DFT results

Crystal, Case, Functional, Remark, Result
"reaction SiH2(SiH3)-SiH3 + HF (Si-Si cleavage, aqueous, Si cluster model)", "no further explicit waters, etchant at 1 mol/L, direct path with no adduct", PBE0-D3(BJ)/SMD//B3LYP-D4, this method missed its lab check; the change with temperature is unreliable, log10 of the Eyring rate constant per bond (s⁻¹) at 80 °C and 1 M etchant -15.9
the aqueous cleavage of the Ge-Si bond of GeH2(SiH3)-SiH3 (a cluster model of SiGe) by HCl, "3 further explicit waters, etchant at 1 mol/L, its parts already together, direct path with no adduct", ωB97M-V/C-PCM//B3LYP-D4, this method missed its lab check; the change with temperature is unreliable; ωB97M-V's barriers for Ge and SiGe are far above those from measured etch rates, log10(k_Eyring/s⁻¹) per bond at 80 °C with 1 mol/L pre-associated etchant -12.2